First-principles data

formula, symmetry, case, method, result
Cr3Si-type Mo3Sn, -, -, r2SCAN, volume 16.5 Å³ per atom
YZnPS, P3m1, -, r2SCAN, density 4.20 g/cm³; cohesive energy 4.42 eV/atom
NaAlSiS4, I-4, -, PBEsol, formation energy -0.98 eV per atom
AgZnGaTe3, C222_1, -, r2SCAN, electronic permittivity by r2SCAN 9.26
Cs3Ir2Br9, P6_3/mmc, element: Cs, "r2SCAN, harmonic", "lowest optical phonon at Γ (negative if imaginary) by r2SCAN 17 cm⁻¹; highest phonon at Γ without the LO shift by r2SCAN 231 cm⁻¹; lowest phonon among the waves that double the cell (negative if imaginary) by r2SCAN 8 cm⁻¹; most imaginary phonon (negative, or 0 if there is none) by r2SCAN 0 cm⁻¹; top of the phonon spectrum by r2SCAN 231 cm⁻¹; mean phonon frequency by r2SCAN 105 cm⁻¹"
NaAlS2, R-3m, -, r2SCAN+rVV10, "hole mass in the heaviest direction 11.62 mₑ; holes' distance to the next band at their edge 0.49 eV; least vertical distance from the electrons' band to the next, near its edge 1.83 eV; holes' least distance to the next band, among the states near their edge 0.00 eV"
ZrGeSb, P4/nmm, -, r2SCAN, volume 21.2 Å³ per atom
RbCaIrH6, P3m1, -, r2SCAN, magnetic moment 0.00 μB per atom